HSE06 run on Ca2ZrTiO6 in Pmm2 finished: calculated minimum vertical band gap = 4.835 eV